Computed values

formula & space group & system & functional & remark & result & expt. \\
\hline
GeS₂ & P4₂/nmc & - & rev-vdW-DF2 & - & density 3.39 g/cm³; energy above competing phases 22 meV/atom & GeS2 (orthorhombic, Fdd2): density = 3.01 g/cm³ \\
Th₂CH₂ & P-3m1 & (0001) face & DFT (PBEsol) & - & surface energy 0.84 J/m2 & - \\
Lu2Y2Zr3N8 & P41212 & - & hybrid DFT (HSE06) & - & volume 13.9 Å³/atom & - \\
rubidium telluride (RbTe₃) & Cmcm & scheme: MBD-FI, parts: layers & HSE06+TS (on r²SCAN+rVV10's structures) & unreliable with an alkali metal & exfoliation energy in HSE06+TS 23.2 meV/Å² & - \\
Ta₄CuBi₁₀LaO₂₈ & P1 & (01-1) face & DFT (r2SCAN) & - & surface energy 0.60 J/m2 & - \\
Zr₃KO₂N₂ & P-3m1 & - & a learned potential, on a structure that the potential relaxed and DFT didn't & - & volume by a learned potential, on a structure that it relaxed and DFT didn't 12.84 Å³ per atom; formation energy by a learned potential, on a structure that it relaxed and DFT didn't -2.297 eV per atom; energy above rivals by a learned potential, on a structure that it relaxed and DFT didn't 86 meV per atom & - \\
yttrium molybdenum oxide (Y₂Mo₃O₁₂) & C2/c & (010) face & DFT (r2SCAN) & - & ionization energy 8.08 eV & - \\
zinc indium tin nitride (ZnIn₂SnN₄) & Pmn2₁ & O_N center & a hydrogen-like model (on r²SCAN+rVV10's band mass) & a hydrogen-like estimate & defect's deepest level, from the nearer band edge 0.01 eV; dopant donor level below the conduction-band bottom 0.01 eV & - \\